Simulation summary

amorphous InGaZnO4 cooled from the melt at 3 K/ps, O atom (bonded to 2 Ga and 1 Zn at 1.84 to 2.04 Å), sample 4, generated by quenching, no defect introduced
functional: r2SCAN
remark: such values missed their lab check; a learned potential made the glass
C_Q(¹⁷O): 5.17 MHz
quadrupole asymmetry parameter η: 0.18